DFT results

* Ho2Ga3Si [P6/mmm], spin-orbit: if heavy: isotropic Eliashberg theory in r2SCAN isotropic Migdal–Eliashberg critical temperature 0.6 K
* CdAlSbTe [R3m]: r2SCAN clamped-ion permittivity ε_∞ computed with the r2SCAN functional 9.05